DFT (r2SCAN) predicts that an N vacancy in a stack of monoclinic HfO2(010) between TiN(001) electrodes with 7.5 more O per nm² (in the electrode's outer plane at interface 1, at a site bonded to 5 Ti, 9.4×10¹³ per cm²) (remark: one site in one model; the defect moves or rebonds away from this site) has a shortest distance across the vacancy, Ti-Ti of 3.03 Å.